## Sc<sub>2</sub>BiAlO<sub>6</sub> (R3)
MACE-MPA-0+D3(BJ) (machine-learned potential) results
remark: without LO-TO splitting
top optical phonon: 675 cm⁻¹